Simulation summary

Gold on the aluminum site in alpha-Al₂O₃ (R3̄c) (charge 0, spin 1, about C3 symmetry, nucleus: O with 3 Al at 1.84 to 2.00 Å and 1 Au at 2.16 Å, 2.16 Å from the atom with the most spin, mean of 3 alike) was studied in HSE06, where its isotropic ¹⁷O hyperfine coupling a equals -36.5 MHz, its axial ¹⁷O hyperfine coupling b (A∥ = a + 2b) equals -15.2 MHz, its quadrupole coupling eQVzz/h of ¹⁷O equals 2.84 MHz, its field-gradient asymmetry η equals 0.87, its net spin on the atom (in its Voronoi cell) equals 0.167 electrons and its net s spin on the atom (in its PAW sphere) equals 0.009 electrons.
Iron on the gallium site paired with beryllium on the gallium site in β-Ga₂O₃ (C2/m) (charge -1, spin 5/2, on the Ga site with 4 O at a mean 1.84 Å and the Ga site with 6 O at a mean 2.00 Å, about C1 symmetry, nucleus: O with 2 Ga at 1.83 Å and 1 Fe at 1.97 Å, 1.97 Å from the atom with the most spin) was studied in PBEsol on HSE06 geometries, where its isotropic ¹⁷O hyperfine coupling a equals -17.4 MHz, its axial ¹⁷O hyperfine coupling b (A∥ = a + 2b) equals -1.74 MHz, its quadrupole coupling eQVzz/h of ¹⁷O equals 5.71 MHz and its net spin on the atom (in its Voronoi cell) equals 0.131 electrons.
Within r²SCAN on HSE06 geometries, niobium on the zirconium site paired with carbon on the oxygen site in monoclinic ZrO₂ (P2₁/c) (charge 0, spin 1/2, on the O site with 4 Zr at a mean 2.21 Å, about C1 symmetry, nucleus: O with 3 Zr at 2.15 to 2.27 Å and 1 Nb at 2.23 Å, 2.54 Å from the atom with the most spin) (remark: this charge is never the stable one; in a test radical the isotropic part was over 25% off the all-electron value) is found to have an isotropic ¹⁷O hyperfine coupling a of -27.1 MHz and an axial ¹⁷O hyperfine coupling b (A∥ = a + 2b) of -10.5 MHz.
Interstitial hydrogen paired with tungsten on the hafnium site in m-HfO₂ (charge 0, spin 1/2, about C1 symmetry, nucleus: O with 2 Hf at 2.04 to 2.14 Å, 1 W at 2.06 Å and 1 H at 2.07 Å, 2.06 Å from the atom with the most spin) was studied in PBEsol on HSE06 geometries, where its isotropic ¹⁷O hyperfine coupling a equals 2.46 MHz, its axial ¹⁷O hyperfine coupling b (A∥ = a + 2b) equals -5.44 MHz, its quadrupole coupling eQVzz/h of ¹⁷O equals -3.32 MHz and its net spin on the atom (in its Voronoi cell) equals 0.042 electrons.
Lanthanum on the zirconium site paired with gallium on the hafnium site in ordered Hf₀.₅Zr₀.₅O₂ (Pc) (polar orthorhombic phase, Hf and Zr in alternate (001) planes, charge -1, spin 1/2, about C1 symmetry, nucleus: O with 2 Zr at 2.05 to 2.16 Å and 1 Hf at 2.13 Å, 2.68 Å from the atom with the most spin) was studied in DD-PBE0 on HSE06 geometries (remark: this charge is never the stable one), where its isotropic ¹⁷O hyperfine coupling a equals -2.22 MHz, its axial ¹⁷O hyperfine coupling b (A∥ = a + 2b) equals -3.16 MHz, its quadrupole coupling eQVzz/h of ¹⁷O equals 1.60 MHz and its net spin on the atom (in its Voronoi cell) equals 0.017 electrons.
Within r²SCAN on HSE06 geometries, the oxygen vacancy paired with yttrium on the hafnium site in hafnon (HfSiO₄) (charge 0, spin 1/2, about Cs symmetry, nucleus: O with 1 Si at 1.62 Å and 2 Hf at 2.22 to 2.24 Å, 1.62 Å from the atom with the most spin) (remark: this charge is never the stable one; in a test radical the isotropic part was over 25% off the all-electron value) is found to have an isotropic ¹⁷O hyperfine coupling a of -60.5 MHz and an axial ¹⁷O hyperfine coupling b (A∥ = a + 2b) of -14.4 MHz.
Within DD-PBE0 on HSE06 geometries, scandium on the titanium site in anatase TiO₂ (I4₁/amd) (charge 0, spin 1/2, about C2v symmetry, nucleus: O with 2 Ti at 2.09 Å and 1 Sc at 2.24 Å, with the most spin) (remark: a lower, rearranged state exists) is found to have an isotropic ¹⁷O hyperfine coupling a of -41.4 MHz, an axial ¹⁷O hyperfine coupling b (A∥ = a + 2b) of -124 MHz, a quadrupole coupling eQVzz/h of ¹⁷O of -13.8 MHz and a net spin on the atom (in its Voronoi cell) of 0.844 electrons.
Scandium on the magnesium site paired with gallium on the magnesium site in magnesium oxide MgO (Fm3̄m) (charge -1, spin 1/2, about C2v symmetry, nucleus: O with 5 Mg at 1.96 to 2.15 Å, 3.64 Å from the atom with the most spin, mean of 2 alike) was studied in r²SCAN on HSE06 geometries (remark: in a test radical the isotropic part was over 25% off the all-electron value), where its isotropic ¹⁷O hyperfine coupling a equals -29.8 MHz and its axial ¹⁷O hyperfine coupling b (A∥ = a + 2b) equals -3.35 MHz.
Within DD-PBE0 on HSE06 geometries, nitrogen on the oxygen site paired with germanium on the yttrium site in cubic Y₂O₃ (Ia3̄) (charge -1, spin 1/2, on the Y site with 6 O at a mean 2.28 Å, about C1 symmetry, nucleus: O with 3 Y at 2.13 to 2.22 Å, 2.98 Å from the atom with the most spin) (remark: this charge is never the stable one) is found to have an isotropic ¹⁷O hyperfine coupling a of -34.6 MHz, an axial ¹⁷O hyperfine coupling b (A∥ = a + 2b) of -7.53 MHz, a quadrupole coupling eQVzz/h of ¹⁷O of -1.48 MHz and a net spin on the atom (in its Voronoi cell) of 0.062 electrons.
Lithium on the zinc site paired with lithium on the zinc site in wurtzite ZnO (P6₃mc) (charge -1, spin 1/2, about C1 symmetry, nucleus: O with 4 Zn at 1.95 to 1.99 Å, 3.06 Å from the atom with the most spin) was studied in HSE06, where its isotropic ¹⁷O hyperfine coupling a equals -2.65 MHz, its axial ¹⁷O hyperfine coupling b (A∥ = a + 2b) equals -4.19 MHz, its quadrupole coupling eQVzz/h of ¹⁷O equals -0.43 MHz, its field-gradient asymmetry η equals 0.63, its net spin on the atom (in its Voronoi cell) equals 0.021 electrons and its net s spin on the atom (in its PAW sphere) equals 0.001 electrons.